| formula | system | functional | remark | trap level E_t − E_v (0/1-) [eV] | trap depth E_c − E_t (0/1-) [eV] | lab value |
|---|---|---|---|---|---|---|
| zinc-blende GaAs | chromium dopant on a gallium site, net spin 3 μB at charge 0 and 4 μB at charge -1 | HISS | this method missed its lab check | 0.53 | 1.19 | GaAs (F-43m): defect level above the valence band = 0.75 eV (for Cr, acceptor), defect level below the conduction band = 0.79 eV (single crystal, for Cr, deep acceptor, compensated, photoconductivity) |
| diamond-cubic Ge | antimony-vacancy complex (Sb_Ge–Vac_Ge), net spin 1 μB at charge 0 and 2 μB at charge -1 | HISS | the spin is unsure; this method missed its lab check | 0.31 | 0.76 | - |